- Ba3Sc4O9 (R-3m), wavelength: 589: HSE06 with independent particles linear absorption coefficient at a wavelength of 589 nm from HSE06 hybrid-functional bands 0 per μm, HSE06 high-frequency dielectric constant in the independent-particle approximation 3.87, HSE06 Abbe number 38.0
- MgAl2GeN4 (Pmn2_1), wavelength: 589: HSE06 with independent particles linear absorption coefficient at a wavelength of 589 nm from HSE06 hybrid-functional bands 0 per μm, HSE06 high-frequency dielectric constant in the independent-particle approximation 4.07, HSE06 Abbe number 38.9